Calculated properties

[PBEsol ΔSCF on r²SCAN+rVV10 geometries] clean (100) surface of MgO, surface Mg atom (bonded to 5 O, and to Cl of the adsorbate; 0.1 Å above the adsorbate-free surface's top heavy atom; one of 4 alike) beside intact adsorbed TaCl5, adsorbate coverage of 0.71 per nm² (remark: its lab check passed, but had no case like this; its calibration, in a metal, may not carry over; a bond of the surface opens): Mg 2p3/2 core ionization energy (relative to the vacuum level of the surface with no adsorbate, calibrated using one experimental peak) = 53.81 eV